When HgScAu (space group No. 189) is calculated with HSE06, the V/N is 20.0 A^3/atom. When La2Pd2Tl (space group P4/mbm) is calculated with PBEsol, the V/N is 24.1 A^3/atom.